Simulation summary

We ran optB88-vdW//rev-vdW-DF2 on the reaction Mo((CH3)3CN)2Cl2(g) + 3 H2(g) → Mo(s) + 2 CH3CN(g) + 4 CH4(g) + 2 HCl(g) (remark: this method missed its lab check, putting depositions too far uphill) and found that its electronic energy of reaction is 1.62 eV, its free energy of reaction, ΔG_r, at 200 °C and a partial pressure of 1 bar for each gas is -1.50 eV, its free energy of reaction, ΔG_r, at 300 °C and a partial pressure of 1 bar for each gas is -2.14 eV and its free energy of reaction, ΔG_r, at 400 °C and a partial pressure of 1 bar for each gas is -2.76 eV.